orthorhombic Li₉Bi₂Sb (#71)
functional: PBEsol
volume: 17.9 Å3/atom

monoclinic ordered GeSb₂Se₀.₅Te₃.₅ (#8)
functional: rVV10
volume: 32.1 Å3/atom